Relaxed structures from a DFT study of these cases:
- the reaction Ga(hfac)* + F* + Hhfac(g) → Ga(hfac)2* + HF(g) at a top Ga atom (originally bonded to 3 N and 3 F) on GaN(0001), with three F for every four top Ga atoms
- a top Ga atom (originally bonded to 3 N and 3 F) carrying 1 hfac (the surface has 1 F fewer) on GaN(0001), with three F for every four top Ga atoms
- a top Ga atom (originally bonded to 3 N and 3 F) carrying 2 hfac (the surface has 2 F fewer) on GaN(0001), with three F for every four top Ga atoms

They can include metastable forms and reference structures, such as a clean host or a free molecule. Learned potentials proposed many of the starting structures, and made any amorphous part.

A slab (C10F22Ga64H14N64O4), relaxed in r2SCAN+rVV10 with the first 76 atoms held:
178
Lattice="12.7081 0 0 -6.3541 11.0056 0 0 0 30" pbc="T T F"
H 1.577 0.924 6
H 4.777 0.924 6
H 7.931 0.924 6
H 11.131 0.924 6
H 0 3.655 6
H 6.354 3.655 6
H -1.6 6.427 6
H 1.6 6.427 6
H 4.754 6.427 6
H 7.954 6.427 6
H -3.177 9.158 6
H 3.177 9.158 6
N 1.592 0.915 7.02
N 4.763 0.915 7.02
N 7.946 0.915 7.02
N 11.117 0.915 7.02
N 0 3.672 7.02
N 3.177 3.668 6.953
N 6.354 3.672 7.02
N 9.531 3.668 6.953
N -1.585 6.418 7.02
N 1.586 6.418 7.02
N 4.769 6.418 7.02
N 7.94 6.418 7.02
N -3.177 9.175 7.02
N 0 9.171 6.953
N 3.177 9.175 7.02
N 6.354 9.171 6.953
Ga 0 1.834 7.64
Ga 6.354 1.834 7.64
Ga 3.177 1.913 7.603
Ga 9.531 1.913 7.603
Ga -1.657 4.546 7.603
Ga 1.657 4.546 7.603
Ga 4.697 4.546 7.603
Ga 8.011 4.546 7.603
Ga -3.177 7.337 7.64
Ga 3.177 7.337 7.64
Ga 0 7.416 7.603
Ga 6.354 7.416 7.603
Ga -4.834 10.049 7.603
Ga -1.52 10.049 7.603
Ga 1.52 10.049 7.603
Ga 4.834 10.049 7.603
N 0 1.834 9.559
N 3.177 1.834 9.559
N 6.354 1.834 9.559
N 9.531 1.834 9.559
N -1.589 4.586 9.559
N 1.589 4.586 9.559
N 4.766 4.586 9.559
N 7.943 4.586 9.559
N -3.177 7.337 9.559
N 0 7.337 9.559
N 3.177 7.337 9.559
N 6.354 7.337 9.559
N -4.766 10.088 9.559
N -1.589 10.088 9.559
N 1.589 10.088 9.559
N 4.766 10.088 9.559
Ga 1.589 0.917 10.197
Ga 4.766 0.917 10.197
Ga 7.943 0.917 10.197
Ga 11.12 0.917 10.197
Ga 0 3.668 10.197
Ga 3.177 3.668 10.197
Ga 6.354 3.668 10.197
Ga 9.531 3.668 10.197
Ga -1.589 6.42 10.197
Ga 1.588 6.42 10.197
Ga 4.765 6.42 10.197
Ga 7.943 6.42 10.197
Ga -3.177 9.171 10.197
Ga 0 9.171 10.197
Ga 3.177 9.171 10.197
Ga 6.354 9.171 10.197
N 1.594 0.916 12.141
N 7.938 0.917 12.124
N 11.127 0.927 12.122
N -0.004 3.672 12.136
N 6.353 3.658 12.138
N 9.529 3.688 12.14
N -1.603 6.414 12.142
N 1.593 6.425 12.14
N 4.774 6.428 12.13
N 7.945 6.416 12.147
N -3.183 9.158 12.142
N -0.006 9.172 12.142
N 3.181 9.173 12.126
N 6.354 9.167 12.144
N 4.77 0.915 12.15
N 3.18 3.664 12.16
Ga 9.53 1.838 12.728
Ga -0.014 7.333 12.725
Ga 0.004 1.836 12.787
Ga 3.18 1.816 12.792
Ga 6.366 1.825 12.805
Ga -1.587 4.585 12.799
Ga 1.579 4.586 12.755
Ga 4.781 4.607 12.77
Ga 7.931 4.585 12.79
Ga -3.185 7.33 12.819
Ga 6.357 7.334 12.784
Ga 3.203 7.371 12.838
Ga -4.767 10.086 12.785
Ga -1.605 10.084 12.779
Ga 1.62 10.085 12.824
Ga 4.743 10.092 12.829
N 0.026 1.876 14.712
N 9.529 1.852 14.654
N 1.569 4.575 14.748
N 4.793 4.586 14.72
N 3.203 7.236 14.714
N -0.014 7.328 14.715
N -4.74 10.083 14.744
N -1.635 10.065 14.749
N 1.504 10.144 14.713
N 4.843 10.169 14.715
N 3.185 1.824 14.768
N 6.367 1.844 14.756
N -1.589 4.585 14.759
N 7.917 4.576 14.751
N -3.181 7.311 14.76
N 6.365 7.342 14.762
Ga 3.196 3.679 15.148
Ga 1.625 6.456 15.085
Ga 0.016 9.192 15.08
Ga 6.318 9.202 15.136
Ga 11.127 0.925 15.219
Ga 7.982 0.885 15.272
Ga 6.335 3.656 15.348
Ga 9.521 3.661 15.262
Ga 1.564 0.912 15.391
Ga 4.792 0.895 15.389
Ga -0.013 3.656 15.418
Ga -1.602 6.413 15.411
Ga 7.94 6.415 15.418
Ga 4.741 6.463 15.387
Ga -3.197 9.141 15.422
F 11.029 1.453 17.005
F 1.447 0.884 17.15
F 4.903 0.851 17.147
F 8.346 1.017 17.116
F 9.455 3.504 17.118
F -1.291 6.498 17.138
O 6.104 3.452 17.229
F 0.199 3.722 17.167
F 3.366 3.904 17.238
F 4.795 6.242 17.154
F 7.866 6.21 17.164
F -3.285 9.102 17.171
F 5.568 9.443 17.676
Ga 9.601 1.942 18.262
C 5.593 3.822 18.315
C 4.056 3.815 18.476
O 10.07 0.239 19.026
F 3.686 2.657 18.981
C 5.389 9.585 19.037
O 8.056 2.601 19.122
F 3.585 4.796 19.21
C 11.304 0.032 19.28
O 10.87 2.867 19.359
F 4.46 8.716 19.399
C 6.275 4.069 19.505
F 6.536 9.277 19.62
C -0.453 0.958 19.672
C -0.773 2.316 19.753
C 7.53 3.535 19.78
H 0.55 0.634 19.897
F 0.211 4.473 19.898
H 5.765 4.617 20.284
F 1.431 2.794 20.518
C 0.185 3.28 20.468
F 9.193 4.947 20.638
C 8.292 4.039 21.018
F 8.932 3.031 21.62
F -0.252 3.424 21.735
F 7.474 4.608 21.912

A slab (C10F22Ga64H14N64O4), relaxed in r2SCAN+rVV10 with the first 76 atoms held:
178
Lattice="12.7081 0 0 -6.3541 11.0056 0 0 0 30" pbc="T T F"
H 1.577 0.924 6
H 4.777 0.924 6
H 7.931 0.924 6
H 11.131 0.924 6
H 0 3.655 6
H 6.354 3.655 6
H -1.6 6.427 6
H 1.6 6.427 6
H 4.754 6.427 6
H 7.954 6.427 6
H -3.177 9.158 6
H 3.177 9.158 6
N 1.592 0.915 7.02
N 4.763 0.915 7.02
N 7.946 0.915 7.02
N 11.117 0.915 7.02
N 0 3.672 7.02
N 3.177 3.668 6.953
N 6.354 3.672 7.02
N 9.531 3.668 6.953
N -1.585 6.418 7.02
N 1.586 6.418 7.02
N 4.769 6.418 7.02
N 7.94 6.418 7.02
N -3.177 9.175 7.02
N 0 9.171 6.953
N 3.177 9.175 7.02
N 6.354 9.171 6.953
Ga 0 1.834 7.64
Ga 6.354 1.834 7.64
Ga 3.177 1.913 7.603
Ga 9.531 1.913 7.603
Ga -1.657 4.546 7.603
Ga 1.657 4.546 7.603
Ga 4.697 4.546 7.603
Ga 8.011 4.546 7.603
Ga -3.177 7.337 7.64
Ga 3.177 7.337 7.64
Ga 0 7.416 7.603
Ga 6.354 7.416 7.603
Ga -4.834 10.049 7.603
Ga -1.52 10.049 7.603
Ga 1.52 10.049 7.603
Ga 4.834 10.049 7.603
N 0 1.834 9.559
N 3.177 1.834 9.559
N 6.354 1.834 9.559
N 9.531 1.834 9.559
N -1.589 4.586 9.559
N 1.589 4.586 9.559
N 4.766 4.586 9.559
N 7.943 4.586 9.559
N -3.177 7.337 9.559
N 0 7.337 9.559
N 3.177 7.337 9.559
N 6.354 7.337 9.559
N -4.766 10.088 9.559
N -1.589 10.088 9.559
N 1.589 10.088 9.559
N 4.766 10.088 9.559
Ga 1.589 0.917 10.197
Ga 4.766 0.917 10.197
Ga 7.943 0.917 10.197
Ga 11.12 0.917 10.197
Ga 0 3.668 10.197
Ga 3.177 3.668 10.197
Ga 6.354 3.668 10.197
Ga 9.531 3.668 10.197
Ga -1.589 6.42 10.197
Ga 1.588 6.42 10.197
Ga 4.765 6.42 10.197
Ga 7.943 6.42 10.197
Ga -3.177 9.171 10.197
Ga 0 9.171 10.197
Ga 3.177 9.171 10.197
Ga 6.354 9.171 10.197
N 4.767 0.913 12.146
N 7.94 0.917 12.127
N 11.13 0.926 12.121
N -0.01 3.674 12.144
N 6.352 3.655 12.137
N 9.53 3.688 12.143
N -1.602 6.423 12.138
N 1.596 6.419 12.139
N 4.777 6.429 12.128
N 7.937 6.408 12.144
N 0.006 9.168 12.143
N 3.188 9.173 12.126
N 6.36 9.162 12.13
N 1.583 0.926 12.15
N 3.181 3.66 12.152
N -3.191 9.167 12.155
Ga 9.539 1.834 12.733
Ga -0.003 7.327 12.723
Ga -1.586 10.085 12.746
Ga -0.012 1.838 12.813
Ga 3.177 1.818 12.794
Ga 6.363 1.823 12.798
Ga -1.591 4.595 12.797
Ga 1.584 4.578 12.752
Ga 4.778 4.608 12.766
Ga 7.927 4.578 12.791
Ga -3.197 7.318 12.776
Ga 6.353 7.348 12.809
Ga 3.21 7.373 12.837
Ga -4.806 10.1 12.797
Ga 1.636 10.085 12.829
Ga 4.766 10.082 12.848
N 6.351 1.834 14.744
N 9.535 1.856 14.66
N 1.58 4.558 14.74
N 4.792 4.581 14.709
N 3.205 7.236 14.716
N -3.203 7.313 14.741
N 0.001 7.311 14.711
N -1.608 10.049 14.741
N 1.506 10.151 14.721
N 4.897 10.165 14.695
N 3.194 1.824 14.764
N 0 1.889 14.758
N -1.602 4.629 14.758
N 7.916 4.564 14.761
N 6.365 7.339 14.751
N -4.753 10.111 14.768
Ga 1.641 6.433 15.079
Ga -3.208 9.149 15.129
Ga 0.045 9.167 15.098
Ga 3.208 3.675 15.171
Ga 7.975 0.899 15.262
Ga 11.107 0.888 15.254
Ga 6.329 3.645 15.341
Ga 9.529 3.664 15.266
Ga 1.561 0.936 15.413
Ga 4.789 0.898 15.393
Ga -0.022 3.681 15.412
Ga -1.602 6.441 15.419
Ga 7.901 6.411 15.412
Ga 4.755 6.463 15.368
Ga 6.284 9.185 15.408
F 4.828 0.603 17.131
F 8.202 1.204 17.087
F 10.906 1.202 17.084
F 9.663 3.503 17.117
F 0.035 4.045 17.135
F 4.844 6.165 17.126
F 8.082 6.158 17.15
F -1.486 7.036 17.079
F 1.578 1.131 17.165
O 5.884 3.318 17.17
F 6.539 9.165 17.159
F 3.232 3.96 17.265
C 5.504 3.922 18.219
Ga 9.545 1.962 18.286
F 3.711 8.696 18.376
C 3.988 3.91 18.48
F 3.656 2.757 19.025
O 8.049 2.873 19.025
O 9.482 0.253 19.135
C 6.307 4.423 19.231
F 3.542 4.902 19.209
O 10.995 2.54 19.396
C 7.613 3.977 19.446
C 4.217 10.699 19.489
F 9.608 5.188 19.617
C 4.092 9.172 19.568
F 0.816 3.402 19.709
C 11.768 0.318 19.8
C -0.843 1.708 19.798
H 5.896 5.172 19.892
F 5.232 8.58 19.92
H 6.266 10.729 20.085
C 8.56 4.795 20.338
C 0.394 2.368 20.426
F 3.151 8.839 20.465
F 1.402 1.503 20.566
F 7.963 5.869 20.856
F 9.005 4.031 21.349
F 0.057 2.815 21.65

A slab (C10F22Ga64H14N64O4), relaxed in r2SCAN+rVV10 with the first 76 atoms held:
178
Lattice="12.7081 0 0 -6.3541 11.0056 0 0 0 30" pbc="T T F"
H 1.577 0.924 6
H 4.777 0.924 6
H 7.931 0.924 6
H 11.131 0.924 6
H 0 3.655 6
H 6.354 3.655 6
H -1.6 6.427 6
H 1.6 6.427 6
H 4.754 6.427 6
H 7.954 6.427 6
H -3.177 9.158 6
H 3.177 9.158 6
N 1.592 0.915 7.02
N 4.763 0.915 7.02
N 7.946 0.915 7.02
N 11.117 0.915 7.02
N 0 3.672 7.02
N 3.177 3.668 6.953
N 6.354 3.672 7.02
N 9.531 3.668 6.953
N -1.585 6.418 7.02
N 1.586 6.418 7.02
N 4.769 6.418 7.02
N 7.94 6.418 7.02
N -3.177 9.175 7.02
N 0 9.171 6.953
N 3.177 9.175 7.02
N 6.354 9.171 6.953
Ga 0 1.834 7.64
Ga 6.354 1.834 7.64
Ga 3.177 1.913 7.603
Ga 9.531 1.913 7.603
Ga -1.657 4.546 7.603
Ga 1.657 4.546 7.603
Ga 4.697 4.546 7.603
Ga 8.011 4.546 7.603
Ga -3.177 7.337 7.64
Ga 3.177 7.337 7.64
Ga 0 7.416 7.603
Ga 6.354 7.416 7.603
Ga -4.834 10.049 7.603
Ga -1.52 10.049 7.603
Ga 1.52 10.049 7.603
Ga 4.834 10.049 7.603
N 0 1.834 9.559
N 3.177 1.834 9.559
N 6.354 1.834 9.559
N 9.531 1.834 9.559
N -1.589 4.586 9.559
N 1.589 4.586 9.559
N 4.766 4.586 9.559
N 7.943 4.586 9.559
N -3.177 7.337 9.559
N 0 7.337 9.559
N 3.177 7.337 9.559
N 6.354 7.337 9.559
N -4.766 10.088 9.559
N -1.589 10.088 9.559
N 1.589 10.088 9.559
N 4.766 10.088 9.559
Ga 1.589 0.917 10.197
Ga 4.766 0.917 10.197
Ga 7.943 0.917 10.197
Ga 11.12 0.917 10.197
Ga 0 3.668 10.197
Ga 3.177 3.668 10.197
Ga 6.354 3.668 10.197
Ga 9.531 3.668 10.197
Ga -1.589 6.42 10.197
Ga 1.588 6.42 10.197
Ga 4.765 6.42 10.197
Ga 7.943 6.42 10.197
Ga -3.177 9.171 10.197
Ga 0 9.171 10.197
Ga 3.177 9.171 10.197
Ga 6.354 9.171 10.197
N 7.937 0.916 12.133
N 11.132 0.903 12.137
N 1.587 0.957 12.123
N 6.348 3.65 12.138
N -0.009 3.676 12.139
N 9.534 3.674 12.146
N -1.604 6.421 12.137
N 1.592 6.427 12.137
N 4.778 6.434 12.126
N 7.942 6.401 12.139
N -3.181 9.154 12.129
N 3.193 9.185 12.141
N 6.356 9.161 12.129
N 4.762 0.902 12.163
N 3.184 3.672 12.155
N -0.012 9.176 12.154
Ga 9.541 1.818 12.742
Ga 1.581 4.585 12.747
Ga -0.012 7.334 12.722
Ga -4.774 10.115 12.707
Ga -0.016 1.84 12.801
Ga 3.18 1.829 12.792
Ga 6.357 1.818 12.811
Ga -1.59 4.595 12.79
Ga 4.784 4.615 12.766
Ga 7.93 4.571 12.786
Ga -3.198 7.323 12.795
Ga 6.365 7.338 12.789
Ga 3.207 7.375 12.827
Ga -1.619 10.073 12.8
Ga 1.621 10.082 12.834
Ga 4.778 10.067 12.897
N -4.706 10.189 14.594
N 9.548 1.824 14.678
N -0.009 1.896 14.741
N 7.922 4.548 14.743
N 1.575 4.578 14.737
N 4.803 4.611 14.713
N 3.202 7.249 14.702
N -3.206 7.304 14.736
N -0.009 7.32 14.713
N 6.39 7.335 14.744
N 1.472 10.149 14.724
N 6.341 1.834 14.767
N 3.195 1.859 14.773
N -1.597 4.619 14.751
N -1.681 10.026 14.823
N 4.955 10.125 14.793
Ga 1.635 6.456 15.067
Ga -0.001 9.178 15.108
Ga 3.212 3.71 15.16
Ga 9.532 3.651 15.241
Ga 7.967 0.893 15.274
Ga 11.131 0.878 15.296
Ga 1.563 0.951 15.341
Ga 6.332 3.656 15.348
Ga -3.326 9.122 15.326
Ga 6.485 9.188 15.257
Ga 4.768 0.893 15.415
Ga -0.021 3.685 15.398
Ga -1.613 6.44 15.392
Ga 7.927 6.399 15.44
Ga 4.757 6.498 15.359
F -4.718 8.747 16.66
F 1.46 0.803 17.101
F 8.236 1.146 17.112
F 10.918 1.176 17.142
F 9.671 3.499 17.092
F 0.095 3.867 17.147
F 7.933 5.939 17.149
F 4.825 6.289 17.132
F -1.498 6.903 17.096
F 4.78 0.695 17.169
O 5.817 3.374 17.172
F 3.19 4.067 17.255
C 5.443 3.956 18.232
Ga 9.538 1.998 18.279
C 3.923 3.989 18.475
F 4.165 8.774 18.914
F 3.539 2.848 19.016
O 8 2.904 18.952
F 3.501 4.995 19.201
O 9.512 0.374 19.283
C 6.235 4.403 19.277
O 10.938 2.746 19.364
C 7.537 3.944 19.482
F 0.637 3.808 19.847
F 9.459 5.236 19.834
C 4.222 10.932 19.818
C -0.923 2.017 19.953
H 5.811 5.102 19.983
C 11.72 0.636 20.146
C 4.158 9.423 20.087
C 8.445 4.672 20.487
H 12.548 0.126 20.61
C 0.232 2.798 20.601
F 3.034 9.107 20.733
F 5.195 8.986 20.808
F 1.279 2.005 20.857
F 7.793 5.617 21.17
F 8.947 3.791 21.369
F -0.207 3.294 21.774

A slab (C10F22Ga64H14N64O4), relaxed in r2SCAN+rVV10 with the first 76 atoms held:
178
Lattice="12.7081 0 0 -6.3541 11.0056 0 0 0 30" pbc="T T F"
H 1.577 0.924 6
H 4.777 0.924 6
H 7.931 0.924 6
H 11.131 0.924 6
H 0 3.655 6
H 6.354 3.655 6
H -1.6 6.427 6
H 1.6 6.427 6
H 4.754 6.427 6
H 7.954 6.427 6
H -3.177 9.158 6
H 3.177 9.158 6
N 1.592 0.915 7.02
N 4.763 0.915 7.02
N 7.946 0.915 7.02
N 11.117 0.915 7.02
N 0 3.672 7.02
N 3.177 3.668 6.953
N 6.354 3.672 7.02
N 9.531 3.668 6.953
N -1.585 6.418 7.02
N 1.586 6.418 7.02
N 4.769 6.418 7.02
N 7.94 6.418 7.02
N -3.177 9.175 7.02
N 0 9.171 6.953
N 3.177 9.175 7.02
N 6.354 9.171 6.953
Ga 0 1.834 7.64
Ga 6.354 1.834 7.64
Ga 3.177 1.913 7.603
Ga 9.531 1.913 7.603
Ga -1.657 4.546 7.603
Ga 1.657 4.546 7.603
Ga 4.697 4.546 7.603
Ga 8.011 4.546 7.603
Ga -3.177 7.337 7.64
Ga 3.177 7.337 7.64
Ga 0 7.416 7.603
Ga 6.354 7.416 7.603
Ga -4.834 10.049 7.603
Ga -1.52 10.049 7.603
Ga 1.52 10.049 7.603
Ga 4.834 10.049 7.603
N 0 1.834 9.559
N 3.177 1.834 9.559
N 6.354 1.834 9.559
N 9.531 1.834 9.559
N -1.589 4.586 9.559
N 1.589 4.586 9.559
N 4.766 4.586 9.559
N 7.943 4.586 9.559
N -3.177 7.337 9.559
N 0 7.337 9.559
N 3.177 7.337 9.559
N 6.354 7.337 9.559
N -4.766 10.088 9.559
N -1.589 10.088 9.559
N 1.589 10.088 9.559
N 4.766 10.088 9.559
Ga 1.589 0.917 10.197
Ga 4.766 0.917 10.197
Ga 7.943 0.917 10.197
Ga 11.12 0.917 10.197
Ga 0 3.668 10.197
Ga 3.177 3.668 10.197
Ga 6.354 3.668 10.197
Ga 9.531 3.668 10.197
Ga -1.589 6.42 10.197
Ga 1.588 6.42 10.197
Ga 4.765 6.42 10.197
Ga 7.943 6.42 10.197
Ga -3.177 9.171 10.197
Ga 0 9.171 10.197
Ga 3.177 9.171 10.197
Ga 6.354 9.171 10.197
N 4.77 0.924 12.145
N 7.944 0.922 12.131
N 11.13 0.928 12.128
N 6.354 3.656 12.142
N -1.592 6.416 12.13
N 1.592 6.423 12.123
N 4.764 6.425 12.125
N 7.922 6.398 12.128
N -3.178 9.17 12.134
N 0.005 9.173 12.134
N 3.185 9.163 12.131
N 1.591 0.904 12.159
N -0.012 3.677 12.151
N 3.168 3.666 12.159
N 9.533 3.697 12.158
N 6.368 9.169 12.152
Ga 9.536 1.843 12.737
Ga -3.2 7.319 12.714
Ga 0.012 7.331 12.734
Ga 0.005 1.841 12.802
Ga 3.176 1.823 12.789
Ga 6.366 1.826 12.805
Ga -1.585 4.603 12.818
Ga 1.572 4.611 12.792
Ga 4.773 4.605 12.764
Ga 7.925 4.576 12.801
Ga 6.339 7.328 12.766
Ga -4.756 10.078 12.809
Ga -1.582 10.091 12.75
Ga 1.627 10.08 12.828
Ga 4.744 10.086 12.824
Ga 3.177 7.35 12.874
N -3.243 7.282 14.614
N 0.033 1.879 14.736
N 9.543 1.872 14.671
N 4.785 4.573 14.711
N 3.174 7.198 14.722
N -0.007 7.339 14.685
N 6.349 7.332 14.735
N -1.609 10.086 14.711
N 1.508 10.149 14.717
N 4.888 10.181 14.705
N 3.18 1.824 14.768
N 6.364 1.842 14.764
N 1.559 4.585 14.751
N 7.904 4.564 14.787
N -1.599 4.66 14.834
N -4.684 10.034 14.847
Ga 3.17 3.693 15.121
Ga 0.032 9.179 15.107
Ga 6.325 9.177 15.142
Ga 11.136 0.929 15.228
Ga 7.987 0.889 15.264
Ga 9.526 3.676 15.306
Ga -1.618 6.551 15.3
Ga -3.083 9.051 15.301
Ga 1.575 0.913 15.414
Ga 4.784 0.903 15.372
Ga 6.306 3.648 15.361
Ga 0.005 3.685 15.433
Ga 7.909 6.412 15.36
Ga 1.621 6.472 15.385
Ga 4.717 6.46 15.373
F -1.913 8.07 16.636
F 10.995 1.321 17.044
F 4.798 0.763 17.136
F 8.299 1.023 17.111
F 5.067 6.195 17.108
F 1.222 6.435 17.11
F 8.194 6.519 17.104
F 1.503 0.805 17.178
F 9.491 3.464 17.166
F -0.02 3.623 17.192
F 3.4 3.96 17.235
O 6.11 3.424 17.257
F 5.609 9.293 17.684
Ga 9.586 1.864 18.276
C 5.594 3.804 18.34
C 4.055 3.913 18.477
O 9.919 0.101 18.999
F 4.091 8.534 19.047
C 5.132 9.337 18.981
O 8.053 2.538 19.145
F 3.6 2.816 19.06
F 3.654 4.967 19.146
C 4.769 10.804 19.27
O 10.891 2.661 19.432
C 6.265 3.998 19.547
C 12.128 0.646 19.713
C -0.799 2.018 19.825
C 7.507 3.439 19.83
F 6.103 8.878 19.762
F 0.536 3.984 19.877
H 0.389 0.243 19.961
H 5.753 4.534 20.332
C 0.23 2.891 20.56
F 1.357 2.216 20.819
F 9.176 4.781 20.783
C 8.245 3.877 21.108
F 8.851 2.834 21.682
F -0.309 3.262 21.736
F 7.421 4.43 22.005
